First-principles data

AlMnLa2O6 (P4/mmm) (at 4 GPa) was studied in DFT-PBEsol, where its density of electronic states g(E) within roughly 0.2 eV on either side of the Fermi level equals 0.235 states/eV per atom and its maximum local spin moment equals 2.962 μ_B.
CdSnS2 (P4mm) was studied in optB86b-vdW (remark: doubtful), where its density of electronic states g(E) within roughly 0.2 eV on either side of the Fermi level equals 0.133 states/eV per atom.
CuCdS2 (P-4m2) (at 6 GPa) was studied in DFT (LDA), where its density of electronic states g(E) within roughly 0.2 eV on either side of the Fermi level equals 0.684 states/eV per atom and its Fermi-surface average of vF equals 3.362 10⁵ m/s.
Pd2SiGe (P21) was studied in vdW-DF-cx, where its density of electronic states g(E) within roughly 0.2 eV on either side of the Fermi level equals 0.307 states/eV per atom.